Computed values

Within rev-vdW-DF2, N₂H₄* → 2 NH₂* on Cl-precovered Mo(110) (5.3 Cl/nm²) (1.12 nm² cell) (remark: the layer rearranges into a higher form than its reference, and a lower one may exist) is found to have a d(N–N) at the saddle point for the bond being cleaved of 1.80 Å, a magnitude of the imaginary frequency at the transition state in the rigid-slab approximation of 545 1/cm, a q_Bader(ads) at the TS of -0.16 e and a zero-point energy contribution to the forward activation barrier of -0.11 eV. (CH₃)₂NNH₂* → N(CH₃)₂* + NH₂* on the Ir(111) surface with 1.9 (EtCp) nm⁻² preadsorbed (1.61 nm² cell) was studied in rev-vdW-DF2, where its d(N–N) at the saddle point for the bond being cleaved equals 1.83 Å, its magnitude of the imaginary frequency at the transition state in the rigid-slab approximation equals 345 1/cm, its q_Bader(ads) at the TS equals 0.04 e and its zero-point energy contribution to the forward activation barrier equals -0.05 eV.